Compound  Case  Method  Remark  Result
the reaction SiH3CH3* → CH3* + SiH3* on Si-terminated PtSi(011) (axes b < a < c) precovered with 15.8 Si per nm²  1.58 nm² cell  RPBE//rev-vdW-DF2  the surface itself rearranges; the layer rearranges into a lower form than its reference; the search may have missed a lower arrangement of the layer  reverse activation barrier from the separately adsorbed products 3.08 eV
reaction SiH₃CH₃* → SiH₂CH₃* + H* on Si-terminated CoSi₂(111) precovered with 0.7 iPr-dad per nm²  1.49 nm² cell, iPr-dad: 1,4-diisopropyl-1,4-diazabutadiene  RPBE//rev-vdW-DF2  DFT didn't follow the whole path; an earlier saddle may be higher  reverse activation barrier from the separately adsorbed products 0.94 eV
the reaction Si3H8* → SiH3SiH2* + SiH3* on Ni-terminated δ-Ni2Si(100) (axes b < a < c) precovered with 2.9 CH2CHCH2 per nm²  1.05 nm² cell  rev-vdW-DF2  this method missed its lab check on clean surfaces' barriers; the layer rearranges into a higher form than its reference, and a lower one may exist; an adsorbate has partly split  reverse activation barrier from the separately adsorbed products 1.45 eV
the reaction SiH3Cl* → SiH2Cl* + H* on Ni/Si-terminated NiSi(111) precovered with 1.9 (Cp) per nm²  1.54 nm² cell  optB88-vdW//rev-vdW-DF2  the same calculation in rev-vdW-DF2 missed its lab check on clean surfaces' barriers; the surface itself rearranges  reverse activation barrier from the separately adsorbed products 1.65 eV; energy of the activated complex relative to the reactant in the gas phase -0.19 eV
the reaction SiH3CH3* → CH3* + SiH3* on Si-terminated C54-TiSi2(111) precovered with 5.9 I per nm²  1.36 nm² cell  r2SCAN+rVV10//rev-vdW-DF2  the same calculation in rev-vdW-DF2 missed its lab check on clean surfaces' barriers; the surface itself rearranges; the layer has a lower arrangement that the search missed; DFT didn't follow the whole path  reverse activation barrier from the separately adsorbed products 1.48 eV
reaction of adsorbed NH₃ with adsorbed F to give adsorbed NH₂ and adsorbed HF on Mo(321) pre-covered with 10.8 F atoms per nm²  simulation cell of 1.11 nm² in the surface plane  rev-vdW-DF2  this method missed its lab check on clean surfaces' barriers  reverse activation barrier from the separately adsorbed products 0.39 eV
the reaction SiH3CH3* → SiH2CH3* + H* on Si-terminated MnP-type RhSi(011) (axes b < a < c) precovered with 20.2 Rh per nm²  1.58 nm² cell  optB88-vdW//rev-vdW-DF2  the same calculation in rev-vdW-DF2 missed its lab check on clean surfaces' barriers; the saddle has no imaginary mode on a rigid slab; the saddle is mainly another motion than the bond's breaking; further bonds break past the saddle  reverse activation barrier from the separately adsorbed products 1.98 eV; energy of the activated complex relative to the reactant in the gas phase -1.10 eV
bond-breaking step CH₃OH* → CH₂OH* + H* on fluorine-precovered ruthenium (0001), 11.8 F nm⁻²  simulation cell of 1.02 nm² in the surface plane  RPBE//rev-vdW-DF2  the layer rearranges into a higher form than its reference, and a lower one may exist; the barrier may be too high, as the path starts above the reactants' lowest state  reverse activation barrier from the separately adsorbed products 0.12 eV
the reaction SiH3CH3* → SiH2CH3* + H* on Si-terminated TaSi2(10-12) precovered with 11.8 Si per nm²  1.53 nm² cell  RPBE//rev-vdW-DF2  -  reverse activation barrier from the separately adsorbed products 1.77 eV; energy of the activated complex relative to the reactant in the gas phase 0.76 eV
bond-breaking step CCHCHCHCHC* → CCHCHCHCC* + H* on nitrogen-precovered iridium (111), 3.9 N nm⁻²  simulation cell of 1.03 nm² in the surface plane  r2SCAN+rVV10//rev-vdW-DF2  the same calculation in rev-vdW-DF2 missed its lab check on clean surfaces' barriers  reverse activation barrier from the separately adsorbed products 1.27 eV; transition-state energy relative to that on the clean surface, both referenced to the gas phase 1.15 eV
reaction SiH₃CH₃* → CH₃* + SiH₃* on Si-terminated tetragonal MoSi₂(112) precovered with 4.0 N(CH₃)₂ per nm²  simulation cell of 1.24 nm² in the surface plane  rev-vdW-DF2  this method missed its lab check on clean surfaces' barriers; an adsorbed state may be short-lived; the barrier may be too low, as DFT didn't follow the whole path  reverse activation barrier from the separately adsorbed products 2.10 eV
reaction Al(CH3)3* → Al(CH3)2* + CH3* on Al-terminated θ-CuAl2(001) precovered with 3.8 (Cp) per nm²  simulation cell of 1.83 nm² in the surface plane  RPBE//rev-vdW-DF2  the surface itself rearranges; an adsorbed state may be short-lived; the barrier may be far too high, as the path may not begin at the reactant's lowest pose; the layer rearranges into a higher form than its reference, and a lower one may exist; the search may have missed a lower arrangement of the layer  reverse activation barrier from the separately adsorbed products 0.71 eV
SiCl₂(ads) → SiCl(ads) + Cl(ads) on Mo₃Si(110) (Si termination, F precoverage 14.8 nm⁻²)  simulation cell of 1.35 nm² in the surface plane  optB88-vdW//rev-vdW-DF2  the same calculation in rev-vdW-DF2 missed its lab check on clean surfaces' barriers; the surface itself rearranges; the layer rearranges into a higher form than its reference, and a lower one may exist; the layer has a lower arrangement that the search missed; the barrier may be too high, as the path starts above the reactants' lowest state; counts from the reactant's rearranged layer; the top may be too high, as its layer is in a higher form than the reactant's; may include a further rebuilding of the surface; only an estimate, as no saddle converged  reverse activation barrier from the separately adsorbed products 1.22 eV
cleavage of SiH₂I₂* into SiH₂I* + I* on a NbSi₂(101̄2) slab terminated by Si and pre-covered by 7.8 CH₃ per nm²  simulation cell of 1.53 nm² in the surface plane  rev-vdW-DF2  this method missed its lab check on clean surfaces' barriers; the surface itself rearranges; an adsorbed state may be short-lived; the saddle has no imaginary mode on a rigid slab; the layer rearranges into a higher form than its reference, and a lower one may exist; may include a further rebuilding of the surface; an earlier saddle may be higher  reverse activation barrier from the separately adsorbed products 1.70 eV